Computed values

TaNb3BiN3 (space group Cm) | DFT (r2SCAN) | ⟨d$_{NN}$⟩ (Bi site, 6-fold coordination): 3.048 Å
Bi$_2$S$_3$ (space group C2/m) | r2SCAN+rVV10 | ⟨d$_{NN}$⟩ (Bi site, 6-fold coordination): 2.850 Å
Sc$_6$Bi$_3$TeSe$_2$ (space group C2/m) | DFT (r2SCAN) | ⟨d$_{NN}$⟩ (Bi site, 6-fold coordination): 2.971 Å
Ca$_2$BiSbO$_6$ (space group C2/m) | hybrid DFT (HSE06) | ⟨d$_{NN}$⟩ (Bi site, 6-fold coordination): 2.336 Å
AgBiO$_3$ (space group C2/m) | DFT (r2SCAN) | ⟨d$_{NN}$⟩ (Bi site, 6-fold coordination): 2.136 Å
YPb$_2$BiO$_6$ (space group C2/m) | DFT (r2SCAN) | ⟨d$_{NN}$⟩ (Bi site, 6-fold coordination): 2.105 Å